According to PET-MAD-S 1.6 (machine-learned potential), Ta3NbSe8 [P-3m1] (remark: doubtful: it includes the strain energy of another functional's geometry) has an alloy formation enthalpy from the P-3m1 parent compounds TaSe2 and NbSe2 of 1.579 meV atom⁻¹.